bare C54-TiSi2(001), surface Ti atom (bonded to H and 8 Si, and to C of the adsorbate; level with the adsorbate-free surface's top heavy atom) beside intact adsorbed AlEt3, coverage 0.64 per nm² | PBEsol ΔSCF on r2SCAN+rVV10 geometries (remark: its lab check passed, but had no case like this; the thin slab distorts; the surface is metastable, as it has a lower form) | core-level Ti 2p3/2 binding-energy shift (relative to the substrate's own line) 0.50 eV
transition state of the gas-phase reaction Al(CH3CH(CH3)O)(CH3)2 + Si(OH)2(OSiH3)2 → Al(OSi(OH)(OSiH3)2)(CH3CH(CH3)O)(CH3) + CH4, singlet path; second reactant: a molecular model of a geminal silanol; surface modeled: silica | ωB97X-D3(BJ) | Al-C distance (breaking bond) 2.10 Å | Al-C Mayer bond order (breaking bond) 0.73 | H-O distance (breaking bond) 1.18 Å | H-O Mayer bond order (breaking bond) 0.44 | Al-O distance (forming bond) 1.86 Å | Al-O Mayer bond order (forming bond) 0.66
amorphous Ga-Zn oxide (Ga:Zn = 1:5), O atom (bonded to 1 Ga and 2 Zn; 3.83 Å from the defect) at interstitial H (charge -1; as a hydroxyl; nearest metals Zn at 2.4 Å, Zn at 2.4 Å, Zn at 2.4 Å, Ga at 2.9 Å and Zn at 2.9 Å) | LAK on r2SCAN geometries (remark: such values missed their lab check; a learned potential made the glass; metals trap two of the electrons, and in HSE06 such forms are almost never as stable as charge +1) | quadrupole coupling C_Q of ¹⁷O 3.60 MHz
polar Pca2₁ phase of ZrO2 with 3.12 cat.% Ba and compensating vacancies on 1.56% of O sites, (001) film, εxx = εyy = +3%, single SQS cell (Zr31BaO63), lowest unconstrained switching pathway found, 32 f.u. switched | r2SCAN+rVV10 (remark: not checked against measurements) | switching barrier 38.0 meV per formula unit
solid Ru(cod)(acac)2, P21/c phase, molecular solid, 4 formula units in each primitive cell | rev-vdW-DF2 | mean Ru-O bond length 2.074 Å | mean Ru-C bond length 2.176 Å | shortest intermolecular O-H contact 2.36 Å | shortest intermolecular H-H contact 2.14 Å | shortest intermolecular C-H contact 2.76 Å
reaction Ni(iPr-dad)2* → Ni(iPr-dad)* + iPr-dad* on Ni-terminated δ-Ni2Si(100) (axes b < a < c), iPr-dad: 1,4-diisopropyl-1,4-diazabutadiene | RPBE//rev-vdW-DF2 (remark: the reactant is unbound in this method, so this means little) | activation barrier from the adsorbed reactant 1.26 eV
V_O defect in amorphous In-Ga-Zn oxide, In/Ga/Zn = 5/1/3 | r2SCAN meta-GGA (remark: a learned potential made the glass; not checked against measurements) | standard deviation over samples of the long-range migration barrier from the deepest site (charge +2) 0.22 eV
Al3Ta (#139), point defect Ta_Al, Wyckoff position 2b (Al), D0_22 phase | RPBE + defect scattering theory (remark: not checked against measurements; only the initial slope, as a whole at.% may add far less; may not be converged with the cell's size; spin-orbit coupling would change it) | residual resistivity in the dilute limit (averaged over directions) 85.0 μΩ cm per at.%